At the hybrid DFT (HSE06) level, Hg on Al's site in wurtzite AlN (P63mc) (charge 0, spin 1/2, about C3v symmetry, nucleus: Al with 4 N at 1.89 to 1.92 Å, 7.17 Å from the atom with the most spin) shows a ²⁷Al quadrupolar coupling constant of 2.62 MHz, a quadrupolar asymmetry parameter η_Q of 0.00, a ∫(ρ↑ − ρ↓) dV over the atom's Voronoi cell of 0.003 electrons, a PAW-sphere p spin population of the atom of 0.002 electrons and a d-orbital spin population in the atom's PAW sphere of 0.001 electrons.
At the PBEsol on HSE06 geometries level, Si on Al's site next to Si on Al's site in θ-Al2O3 (C2/m) (charge -1, spin 1/2, on the Al site with 4 O at a mean 1.77 Å and the Al site with 6 O at a mean 1.93 Å, about Cs symmetry, nucleus: Al with 6 O at 1.84 to 1.98 Å, 3.23 Å from the atom with the most spin, mean of 2 alike) (remark: this charge is never the stable one) shows a ²⁷Al quadrupolar coupling constant of -4.14 MHz and a ∫(ρ↑ − ρ↓) dV over the atom's Voronoi cell of 0.012 electrons.